Task: estimate the PBEsol result for Sc₄TeS (space group Imma).
Answer: density 4.224 g/cm³, mean distance to the nearest neighbour 2.708 Å, lattice constant a 5.383 Å, lattice constant b 5.449 Å, lattice constant c 18.20 Å and mean distance from S to its 6 nearest neighbours 2.737 Å

Q: What does r2SCAN give for a Rb_Cs center (site 2 of 2) in Cs₂GeSe₄ (space group C2/m) (sublattice concentration 1/12)?
A: The lattice constant a is 15.44 Å, the lattice constant b is 7.726 Å, the lattice constant c is 10.23 Å, the mean distance from the doped site to its 10 nearest neighbours is 3.819 Å and the change in volume per atom is -0.643 %.